Calculated properties

We ran HSE06 on the Al_Ge defect in alpha-quartz GeO2 in P3121 (charge 0, spin 1/2, about C1 symmetry, nucleus: Ge with 4 O at 1.72 to 1.75 Å, 3.97 Å from the atom with the most spin) (remark: HSE06, which gave the structure, may spread the hole too far; the isotropic part lacks core polarization) and found that its ⁷³Ge isotropic HF parameter a is 3.85 MHz and its ⁷³Ge axial hyperfine parameter b (defined by A∥ = a + 2b) is -0.11 MHz.
When the Fe_Si defect in zinc-blende GeSi in F-43m (an ordered alloy, charge -2, spin 2, about Td symmetry, nucleus: Ge with 4 Si at 2.39 to 2.40 Å, 9.92 Å from the atom with the most spin, mean of 12 alike) is calculated with r2SCAN on HSE06 geometries (remark: the isotropic part lacks core polarization), the ⁷³Ge isotropic HF parameter a is 1.01 MHz and the ⁷³Ge axial hyperfine parameter b (defined by A∥ = a + 2b) is -0.08 MHz.
When the W_Ge defect in diamond-cubic Ge (at the measured lattice, charge 0, spin 1, about Td symmetry, nucleus: Ge with 3 Ge at 2.45 Å and 1 W at 2.48 Å, 2.48 Å from the atom with the most spin, mean of 4 alike) is calculated with HSE06 (remark: the isotropic part lacks core polarization), the ⁷³Ge isotropic HF parameter a is 16.4 MHz and the ⁷³Ge axial hyperfine parameter b (defined by A∥ = a + 2b) is 0.75 MHz.